Simulation summary

| Crystal | Space group | Method | Result |
|---|---|---|---|
| Na2Ni3(PO4)2(OH)2 | C2/m | r²SCAN+U | single-crystal elastic constant C46 -8.8 GPa |
| CaY3Mg8 | P3m1 | r2SCAN | single-crystal elastic constant C11 80.7 GPa; single-crystal elastic constant C12 23.6 GPa; single-crystal elastic constant C13 18.9 GPa; single-crystal elastic constant C33 86.7 GPa; single-crystal elastic constant C44 22.7 GPa; single-crystal elastic constant C14 1.2 GPa |
| AlHo | Pbcm, No. 57 | r2SCAN | single-crystal elastic constant C44 46.7 GPa; single-crystal elastic constant C55 36.5 GPa; single-crystal elastic constant C66 57.3 GPa |
| BaMoO$_{8}$P$_{2}$ | P$\bar{1}$, No. 2 | r²SCAN+U | single-crystal elastic constant C24 17.8 GPa; single-crystal elastic constant C25 4.4 GPa; single-crystal elastic constant C26 -23.8 GPa; single-crystal elastic constant C34 6.3 GPa; single-crystal elastic constant C35 11.5 GPa; single-crystal elastic constant C36 -21.0 GPa |
| AuSi | Cmcm | r2SCAN | single-crystal elastic constant C44 59.5 GPa; single-crystal elastic constant C55 17.4 GPa; single-crystal elastic constant C66 24.8 GPa |
| Sm4O4Se3 | Amm2 | r2SCAN | single-crystal elastic constant C11 181 GPa; single-crystal elastic constant C12 51.4 GPa; single-crystal elastic constant C13 50.2 GPa; single-crystal elastic constant C22 195 GPa; single-crystal elastic constant C23 62.5 GPa; single-crystal elastic constant C33 137 GPa |
| TiS | Pnma | r2SCAN | single-crystal elastic constant C44 72.5 GPa; single-crystal elastic constant C55 121 GPa; single-crystal elastic constant C66 137 GPa |
| H$_{2}$O$_{6}$P$_{2}$Zr | P$\bar{3}$m1, No. 164 | r²SCAN+rVV10 | single-crystal elastic constant C11 189 GPa; single-crystal elastic constant C12 60.1 GPa; single-crystal elastic constant C13 19.5 GPa; single-crystal elastic constant C33 23.6 GPa; single-crystal elastic constant C44 13.2 GPa; single-crystal elastic constant C14 10.4 GPa |